First-principles data

We ran HSE06 on cubic Ga6In2N (Fm-3m) (remark: doubtful: it includes the strain energy of another functional's geometry) and found that its enthalpy of formation is 0.2 eV atom⁻¹.
When tetragonal K2UO4 (I4/mmm) is calculated with r²SCAN, the lowest zone-center optical phonon frequency (negative if imaginary) is 100.0 1/cm, the average electronic part of the relative permittivity is 3.562, the directionally averaged long-wavelength refractive index is 1.887 and the optical anisotropy Δn (ne − no) is -0.246.